Simulation summary

crystal & symmetry & system & functional & remark & result \\
\hline
Ti & P63/mmc, #194 & Ca diffusion via vacancies, on Ti's site, paired with a vacancy of Ti & PBEsol on r2SCAN geometries & not checked against measurements; a structure wasn't relaxed in its final electronic state & migration energy for three-dimensional diffusion 0.90 eV; highest saddle-point energy for solute jumps, relative to the most stable solute–vacancy pair 0.90 eV; solute–vacancy binding enthalpy at 0 K (positive when the pair is bound) 0.67 eV \\
TS4 for the aqueous cleavage of the Si-N bond in the SiF3-N(SiH3)2 cluster model of silicon nitride by HF2⁻ & - & 4 further explicit waters, etchant at 1 mol/L, associative path; at this point: Si-N breaks & ωB97M-V/SMD//B3LYP-D4 & - & IAO charge on the central Si atom 2.09 e; IAO-derived partial atomic charge on the N being displaced -1.17 e \\
Ta2AlC & P63/mmc & Re on Al's site & r2SCAN meta-GGA & not checked against measurements & solution energy of Re relative to bulk Re and bulk Al 1.28 eV \\
4H-SiC & P63mc, #186 & defect pair of Si-site Ge and a Si vacancy (Ge_Si–V_Si), on the hexagonal site of Si and the hexagonal site of Si, net spin 3 μB at charge -1 and 2 μB at charge -2, in a metastable form at charge -2 & DD-r2SCAN & the spin is unsure; the pair isn't bound at some charges; such values missed their lab check & PL FWHM (0 K, hole capture, initial charge -2) 0.39 eV \\
H-covered Ge(001)-2×1 & - & reaction H* + H* → H2(g) (recombinative desorption) at facing atoms of two dimer rows (Ge-H and Sn-H), 2.56 nm² cell & HSE06-D3(BJ)//r2SCAN+rVV10 with a ωB97M-V cluster correction & r2SCAN+rVV10 missed its lab check on barriers & energy barrier 2.29 eV \\
monoclinic Ga2O3 & - & defect pair of O-site Cl and Ga-site Mg (Cl_O–Mg_Ga), in its lowest form at each charge & HSE06 hybrid DFT & not checked against measurements & V_rel (q = 0) 11.9 Å³; rate of change of formation energy with (001) in-plane biaxial tensile strain at charge 0 -146 meV/%; dE_f/dε (uniaxial stress ∥ [100], tensile ε > 0, q = 0) -27 meV/% \\
amorphous mixed oxide of indium, gallium and zinc in the atomic proportions 2:1:1 & - & In atom (bonded to 6 O; 3.65 Å from the defect) at an O vacancy with one H 3.4 Å away (charge -1; as H on metal; the missing O was bonded to 3 In and 1 Zn; the metals nearest to the vacant site are Ga at 1.6 Å, In at 1.7 Å, In at 2.4 Å, Zn at 3.0 Å and In at 3.6 Å) & r2SCAN meta-GGA & such values missed their lab check, which had only other elements; a learned potential made the glass; metals trap two of the electrons, and in HSE06 such forms are almost never as stable as charge +1 & nuclear quadrupole interaction constant C_Q(¹¹⁵In) -124 MHz; EFG asymmetry parameter η 0.78 \\
first intermediate in the aqueous cleavage of the Si-O bond of Si(OH)3-OSn(OH)3 (a cluster model of a silicate of Sn) by HF & - & 3 further explicit waters, etchant at 1 mol/L, associative path; at this point: adduct & B3LYP-D4/C-PCM & - & length of the Si–O bond to the leaving group 1.649 Å; Si–F distance to the incoming group 1.766 Å; angle subtended at the central atom by the added group and the leaving group 92 degrees \\
reaction Rh(acac)(cod)* → Rh(cod)* + acac* on Rh(211) precovered with 7.9 O per nm² & - & 1.78 nm² cell, acac: acetylacetonate, cod: 1,5-cyclooctadiene & harmonic transition-state theory on r2SCAN+rVV10//rev-vdW-DF2 & the same calculation in rev-vdW-DF2 missed its lab check on clean surfaces' barriers; the surface itself rearranges; only an estimate, as no saddle converged; the slab's lower magnetic state isn't used; may be too fast, as any rise to the separated fragments isn't counted & log₁₀ of the forward rate constant k_f (s⁻¹) at 200 °C 9.3; log₁₀ of the forward rate constant k_f (s⁻¹) at 300 °C 10.2; log₁₀ of the forward rate constant k_f (s⁻¹) at 400 °C 10.8 \\
a-In-Ga-O (cation ratio In:Ga = 1:1) & - & O atom (bonded to 3 Ga at 1.86 to 1.91 Å), defect-free, quenched sample 5 & LAK on r2SCAN geometries & such values missed their lab check; a learned potential made the glass & ¹⁷O C_Q 5.70 MHz \\
an O vacancy near the interface of amorphous HfO2 on amorphous In2O3 & - & 5.4 Å into the amorphous HfO2 from interface 1, at a site bonded to 2 Hf & HSE06 hybrid DFT & one site in one model; one charge is only metastable; a nearby site is lower; a lower state of another sort isn't counted; not converged with the cell's size; a lower structure may be missing; this method missed its lab check; includes rebonding & optical (vertical) transition level ε_opt(+1→+2) with respect to the valence band maximum of amorphous In2O3 0.93 eV; lattice relaxation energy following the vertical +1 → +2 transition 2.75 eV; configuration coordinate displacement ΔQ for the +2/+1 transition 21.3 amu^½ Å \\
SnF4(001) surface & - & reaction SnH2* + F* + SiH4(g) → SnH3* + SiH3F(g) at a top Sn atom (originally bonded to 6 F), 1.65 nm² cell & ωB97M-V//r2SCAN+rVV10 & not checked against measurements; a state may be metastable & reaction energy of the ligand uptake step 0.07 eV \\